ordered Ga₀.₂₅Al₀.₇₅N (Cm), Ho on the Ga site (Ho_Ga) by r2SCAN with HSE06 band edges (remark: 4f levels left out) → E(+/0) - E_VBM 0.36 eV, E_CBM - E(+/0) 4.52 eV